DFT results

transition-state theory on optB88-vdW//r²SCAN+rVV10 gives the reaction Ru(tmm)(CO)3 → Ru(tmm)(CO)2* + CO (Ru(tmm)(CO)3 = tricarbonyl(trimethylenemethane)ruthenium) on 4H-SiC(0001), with one H on each top Si atom (0.98 nm² cell, gas at 10 Pa) (remark: not checked against measurements; on the hexagonally stacked one of this polytype's two terraces) an Arrhenius activation energy of the gaseous product's desorption step, 250 °C of 0.11 eV and a 250 °C desorption rate constant of the gaseous product, as log10(k/s⁻¹) of 12.2.

transition-state theory on ωB97M-V//r²SCAN+rVV10 gives the reaction [C4H9S]* + HfCl4 → Cl* + [C4H9S]HfCl3 at a full inhibitor layer of butanethiol (bound by BuSH + NH2* → C4H9S* + NH3; 3.4 per nm²) on Si(100)(2×1) saturated with one NH2/H pair per dimer (all NH2 on one side of the row) (1.18 nm² cell, gas at 10 Pa) (remark: not checked against measurements; the separated products may be too high; with estimated vibrations) an Arrhenius activation energy of the gaseous product's desorption step, 250 °C of 1.09 eV and a 250 °C desorption rate constant of the gaseous product, as log10(k/s⁻¹) of 8.9.

transition-state theory on optB88-vdW//r²SCAN+rVV10 predicts that the reaction C4H10O3P* + H2O → BuPO3H2 + OH* at a full inhibitor layer of butylphosphonic acid (bound by BuPO3H2 → PC4H10O3* + ½ H2; 5.2 per nm²) on clean c-TaN(100), distorted (1.54 nm² cell, gas at 10 Pa) (remark: r2SCAN+rVV10 missed its lab check on layers' densities and losses; a structure isn't fully relaxed; its electronic state is in doubt; other bonds change too; the ideal slab's distortion is peculiar to this cell; the reference surface relaxed to a lower form) has an Arrhenius activation energy of the gaseous product's desorption step, 250 °C of 2.61 eV and a 250 °C desorption rate constant of the gaseous product, as log10(k/s⁻¹) of -3.0.

transition-state theory on rev-vdW-DF2//r²SCAN+rVV10 predicts that the reaction C4H11O3Si* + H2O → Si(nBu)(OH)3 + OH* at a full inhibitor layer of butyltrihydroxysilane (bound by Si(nBu)(OH)3 → SiC4H11O3* + ½ H2; 5.4 per nm²) on bare (111) face of copper (1.48 nm² cell, gas at 10 Pa) (remark: r2SCAN+rVV10 missed its lab check on layers' densities and losses) has an Arrhenius activation energy of the gaseous product's desorption step, 250 °C of 0.88 eV and a 250 °C desorption rate constant of the gaseous product, as log10(k/s⁻¹) of 12.9.

transition-state theory on HSE06-D3(BJ)//r²SCAN+rVV10 predicts that the reaction F* + Hf(NEtMe)4 → NEtMe* + HfF(NEtMe)3 (Hf(NEtMe)4 = tetrakis(ethylmethylamido)hafnium) on F-terminated amorphous HfO2 (6.7 F nm⁻²) (1.19 nm² cell, gas at 10 Pa) (remark: not checked against measurements; one patch of a glass that a learned potential made; the slab has a lower form) has an Arrhenius activation energy of the gaseous product's desorption step, 250 °C of 2.01 eV and a 250 °C desorption rate constant of the gaseous product, as log10(k/s⁻¹) of 2.9.

transition-state theory on HSE06-D3(BJ)//r²SCAN+rVV10 predicts that the reaction O-H* + Mo(MeCp)(CO)2(NO) → O-Mo(CO)2(NO)* + MeCpH (Mo(MeCp)(CO)2(NO) = dicarbonyl(methylcyclopentadienyl)(nitrosyl)molybdenum) at a full inhibitor layer of bis(dimethylamino)dimethylsilane (bound by SiMe2(NMe2)2 + H* → SiC4H12N* + C2H7N; 2.1 per nm²) on amorphous SiO2 with 4.1 OH per nm² (1.45 nm² cell, gas at 10 Pa) (remark: not checked against measurements; one patch of a glass that a learned potential made; the slab has a lower form; with estimated vibrations) has an Arrhenius activation energy of the gaseous product's desorption step, 250 °C of 0.48 eV and a 250 °C desorption rate constant of the gaseous product, as log10(k/s⁻¹) of 13.0.

transition-state theory on r²SCAN+rVV10 gives the reaction [C3H2N2]H* + MoCl5 → [C3H2N2]MoCl4* + HCl at a full inhibitor layer of imidazole (bound by imidazole → C3H3N2* + ½ H2; 6.1 per nm²) on bare (110) face of tungsten (1.48 nm² cell, gas at 10 Pa) (remark: not checked against measurements; each molecule is taken to wait as the bound ion; with estimated vibrations) an Arrhenius activation energy of the gaseous product's desorption step, 400 °C of 0.44 eV, a log10(A_des / s⁻¹) for the gaseous product at 400 °C of 16.1 and a 400 °C desorption rate constant of the gaseous product, as log10(k/s⁻¹) of 12.7.

transition-state theory on r²SCAN+rVV10 gives the reaction O-H* + MoO2(acac)2 → O-MoO2(acac)* + Hacac (MoO2(acac)2 = bis(acetylacetonato)dioxomolybdenum) at a full inhibitor layer of bis(dimethylamino)dimethylsilane (bound by SiMe2(NMe2)2 + H* → SiC4H12N* + C2H7N; 1.8 per nm²) on amorphous Al2O3 surface bearing 7.2 OH groups per nm² (1.11 nm² cell, gas at 10 Pa) (remark: not checked against measurements; one patch of a glass that a learned potential made; the slab has a lower form; with estimated vibrations) an Arrhenius activation energy of the gaseous product's desorption step, 250 °C of 0.53 eV, a log10(A_des / s⁻¹) for the gaseous product at 250 °C of 17.9 and a 250 °C desorption rate constant of the gaseous product, as log10(k/s⁻¹) of 12.8.

transition-state theory on rev-vdW-DF2//r²SCAN+rVV10 predicts that the reaction C3H7O* + H2 → iPrOH + H* at a full inhibitor layer of isopropanol (bound by iPrOH → C3H7O* + ½ H2; 3.8 per nm²) on bare (0001) face of ruthenium (1.57 nm² cell, gas at 10 Pa) (remark: r2SCAN+rVV10 missed its lab check on layers' densities and losses) has an Arrhenius activation energy of the gaseous product's desorption step, 250 °C of 0.47 eV and a 250 °C desorption rate constant of the gaseous product, as log10(k/s⁻¹) of 12.4.

transition-state theory on ωB97M-V//r²SCAN+rVV10 gives the reaction [C2H5O]* + HfCl4 → Cl* + [C2H5O]HfCl3 at a full inhibitor layer of ethanol (bound by EtOH + OH* → C2H5O* + H2O; 3.4 per nm²) on amorphous MoO3 surface bearing 4.1 OH groups per square nanometer, a model of the native oxide on Mo metal (1.46 nm² cell, gas at 10 Pa) (remark: not checked against measurements; one patch of a glass that a learned potential made; with estimated vibrations) an Arrhenius activation energy of the gaseous product's desorption step, 250 °C of 1.01 eV and a 250 °C desorption rate constant of the gaseous product, as log10(k/s⁻¹) of 9.9.

transition-state theory on optB88-vdW//r²SCAN+rVV10 predicts that the reaction O-H* + Hf(OiPr)4 → O-Hf(OiPr)3* + iPrOH (Hf(OiPr)4 = tetraisopropoxohafnium) on TiN(111) covered by a complete O layer continuing the N sublattice, with H on one third of the O atoms (1.62 nm² cell, gas at 10 Pa) (remark: not checked against measurements) has an Arrhenius activation energy of the gaseous product's desorption step, 250 °C of 1.27 eV and a 250 °C desorption rate constant of the gaseous product, as log10(k/s⁻¹) of 6.8.

transition-state theory on r²SCAN+rVV10 predicts that the reaction Ru(EtCp)* + H2 → RuH* + EtCpH on amorphous WO3 with 4.1 OH per nm² (a model of tungsten's native oxide), carrying the product of O-H* + Ru(EtCp)(dmpd) → O-Ru(EtCp)* + Hdmpd (1.46 nm² cell, gas at 10 Pa) (remark: not checked against measurements; a structure isn't fully relaxed; one patch of a glass that a learned potential made; the precursor's own reaction is doubtful; with estimated vibrations) has an Arrhenius activation energy of the gaseous product's desorption step, 250 °C of 3.51 eV, a log10(A_des / s⁻¹) for the gaseous product at 250 °C of 19.0 and a 250 °C desorption rate constant of the gaseous product, as log10(k/s⁻¹) of -14.8.

transition-state theory on r²SCAN+rVV10 predicts that the reaction Ru(cymene)(chd·H)* + H2 → Ru(chd·H)(H2)* + cymene (with the co-reactant's H-H bond parted) on AlN(0001), with NH2 on three in four of the top Al atoms and NH3 on the rest, carrying the product of N-H* + Ru(cymene)(chd) → N-Ru(cymene)(chd·H)* (1.00 nm² cell, gas at 10 Pa) (remark: not checked against measurements; the polar slab has an unscreened field; the precursor's own reaction is doubtful; the reference surface relaxed to a lower form) has an Arrhenius activation energy of the gaseous product's desorption step, 250 °C of 0.58 eV, a log10(A_des / s⁻¹) for the gaseous product at 250 °C of 17.4 and a 250 °C desorption rate constant of the gaseous product, as log10(k/s⁻¹) of 11.8.

transition-state theory on r²SCAN+rVV10 gives the reaction N-H* + Ru(EtCp)2 → N-Ru(EtCp)* + EtCpH (Ru(EtCp)2 = bis(ethylcyclopentadienyl)ruthenium) on a-Si3N4 surface at coverages of 4.3 nm⁻² for F and 4.3 nm⁻² for NH (1.16 nm² cell, gas at 10 Pa) (remark: not checked against measurements; its edge-sharing tetrahedra may be unusually reactive; one patch of a glass that a learned potential made; the slab has a lower form) an Arrhenius activation energy of the gaseous product's desorption step, 250 °C of 1.66 eV, a log10(A_des / s⁻¹) for the gaseous product at 250 °C of 19.6 and a 250 °C desorption rate constant of the gaseous product, as log10(k/s⁻¹) of 3.6.

transition-state theory on optB88-vdW//r²SCAN+rVV10 gives the reaction Ru(acac)2* + H2 → RuH(acac)* + Hacac on amorphous Ta2O5 with 4.7 OH per nm², carrying the product of O-H* + Ru(acac)3 → O-Ru(acac)2* + Hacac (1.27 nm² cell, gas at 10 Pa) (remark: not checked against measurements; one patch of a glass that a learned potential made; the slab has a lower form) an Arrhenius activation energy of the gaseous product's desorption step, 250 °C of 0.61 eV and a 250 °C desorption rate constant of the gaseous product, as log10(k/s⁻¹) of 12.7.

transition-state theory on r²SCAN+rVV10 gives the reaction O-H* + HfCl4 → O-HfCl3* + HCl on hydroxylated rutile SnO2(110) surface, terminal OH density 4.7 nm⁻² and bridging OH density 4.7 nm⁻² (1.29 nm² cell, gas at 10 Pa) (remark: not checked against measurements; sensitive to the slab's thickness) an Arrhenius activation energy of the gaseous product's desorption step, 250 °C of 0.35 eV, a log10(A_des / s⁻¹) for the gaseous product at 250 °C of 15.5 and a 250 °C desorption rate constant of the gaseous product, as log10(k/s⁻¹) of 12.1.

transition-state theory on r²SCAN+rVV10 predicts that the reaction Mo(C6H6)2 → Mo(C6H6)* + C6H6 on amorphous TiO2 surface bearing 4.1 OH groups per nm² (1.46 nm² cell, gas at 10 Pa) (remark: not checked against measurements; one patch of a glass that a learned potential made) has an Arrhenius activation energy of the gaseous product's desorption step, 250 °C of 0.53 eV, a log10(A_des / s⁻¹) for the gaseous product at 250 °C of 16.2 and a 250 °C desorption rate constant of the gaseous product, as log10(k/s⁻¹) of 11.1.

transition-state theory on optB88-vdW//r²SCAN+rVV10 gives the reaction CHO2* + H2 → HCOOH + H* at a full inhibitor layer of HCOOH (bound by HCOOH → CHO2* + ½ H2; 7.2 per nm²) on bare Mo(110) (1.54 nm² cell, gas at 10 Pa) (remark: r2SCAN+rVV10 missed its lab check on layers' densities and losses) an Arrhenius activation energy of the gaseous product's desorption step, 250 °C of 1.07 eV and a 250 °C desorption rate constant of the gaseous product, as log10(k/s⁻¹) of 6.7.

transition-state theory on optB88-vdW//r²SCAN+rVV10 gives the reaction O-H* + Ru(EtCp)2 → O-Ru(EtCp)* + EtCpH (Ru(EtCp)2 = bis(ethylcyclopentadienyl)ruthenium) on hydroxyl-covered hexagonal La2O3(0001) (OH coverage 10.0 nm⁻²) (1.20 nm² cell, gas at 10 Pa) (remark: not checked against measurements; the slab has a lower form; the surface has many forms, and lower ones may exist) an Arrhenius activation energy of the gaseous product's desorption step, 250 °C of 0.70 eV and a 250 °C desorption rate constant of the gaseous product, as log10(k/s⁻¹) of 12.3.